Computed values

Within r2SCAN molecular dynamics, one impact of a neutral 50 eV Ar atom on bare Mo(110) (incident at 75° from the normal, on a line that passes 1.83 Å from Mo at the top and 1.43 Å from Mo at the top, slab at 0 K, depths below the host's highest atom, negative above it) (remark: one trajectory, not a mean) is found to have a slab KE at t = 26 fs of 0.00 eV, a slab KE at t = 30.2 fs of 0.00 eV, a slab KE at t = 63.9 fs of 0.09 eV, a slab KE at t = 76.9 fs of 0.48 eV, a slab KE at t = 89.9 fs of 0.84 eV and a slab KE at t = 119.9 fs of 0.45 eV.